First-principles data

Calculations on WSe3 in P4/ncc with GFN1-xTB (tight binding) (remark: doubtful: it relaxed to a cell whose proportions differ from the given one's by over 8%) yield a calculated smallest direct gap of 0.439 eV.